First-principles data

At the rev-vdW-DF2 level, the reaction MoF* → Mo* + F* on Mo(110) precovered with 10.7 F per nm² (1.12 nm² cell) (remark: this method puts whole depositions too far uphill; the layer rearranges into a higher form than its reference, and a lower one may exist; the layer has a lower arrangement that the search missed) shows a ΔE<sub>rxn</sub> (species adsorbed separately) of 0.14 eV.